Calculated properties

[an optimally tuned hybrid (PBE-based, with a spin-orbit correction)] BaSn2O3 (R-3m): computed Eg,dir − Eg,fund (OT hybrid functional) = 0.00 eV
[an optimally tuned hybrid (PBE-based, with a spin-orbit correction)] Ba2BiTaO6 (R-3): computed Eg,dir − Eg,fund (OT hybrid functional) = 0.03 eV
[an optimally tuned hybrid (PBE-based, with a spin-orbit correction)] β-Mg₃As₂ (P3̄m1): computed Eg,dir − Eg,fund (OT hybrid functional) = 0.17 eV
[an optimally tuned hybrid (PBE-based, with a spin-orbit correction)] Zn₂GaO₅B (Pbam): computed Eg,dir − Eg,fund (OT hybrid functional) = 0.05 eV
[an optimally tuned hybrid (PBE-based, with a spin-orbit correction)] Nb₂MgPb₃O₉ (Cmmm): computed Eg,dir − Eg,fund (OT hybrid functional) = 0.14 eV
[an optimally tuned hybrid (PBE-based, with a spin-orbit correction)] FeOCl-type TiNBr: computed Eg,dir − Eg,fund (OT hybrid functional) = 0.00 eV
[an optimally tuned hybrid (PBE-based)] C₂ON₂ (Cmcm): computed Eg,dir − Eg,fund (OT hybrid functional) = 0.14 eV, SR exact-exchange weight from optimal tuning = 32.5 %, spread of the WF selected for tuning = 1.61 Å²
[an optimally tuned hybrid (PBE-based, with a spin-orbit correction)] half-Heusler RhScTe: computed Eg,dir − Eg,fund (OT hybrid functional) = 0.00 eV
[an optimally tuned hybrid (PBE-based, with a spin-orbit correction)] WSc₂O₆ (P2₁2₁2₁): computed Eg,dir − Eg,fund (OT hybrid functional) = 0.06 eV
[an optimally tuned hybrid (PBE-based, with a spin-orbit correction)] PbSb2O6-type SrSb2O6 (P-31m): computed Eg,dir − Eg,fund (OT hybrid functional) = 0.22 eV
[an optimally tuned hybrid (PBE-based, with a spin-orbit correction)] CuAu-ordered InGaP2 (P-4m2): computed Eg,dir − Eg,fund (OT hybrid functional) = 0.00 eV
[an optimally tuned hybrid (PBE-based, with a spin-orbit correction)] KAcS2 (R-3m): computed Eg,dir − Eg,fund (OT hybrid functional) = 0.11 eV